[DFT-PBE] rhombohedral Bi1 Li2 Nb1 O6 (space group R3, #146), substitutional Mo impurity at the Nb site, 1 in every 4 substituted: a-axis lattice constant = 5.423 angstrom, c-axis length = 14.57 angstrom, avg. dopant–NN distance (6 neighbors) = 1.961 angstrom, relative variation of the volume per atom = 0.460 %
[DFT-r2SCAN] monoclinic Au5 Cu1 Sn6 (space group C2/m, #12), (1 0 0) surface plane, t_film = 13.2 Å: WF = 4.68 eV
[vdW-DF-cx] In2Al2P3As (space group Pmm2), Zn substituting for Al (next to 4 P), 1 in 8 (remark: doubtful: it includes the strain energy of another functional's geometry): substitution energy E_sub = 1.33 eV
[DFT-PBEsol] ullmannite-type PdSbS, (0 0 1) surface plane, t_film = 9.4 Å: WF = 4.80 eV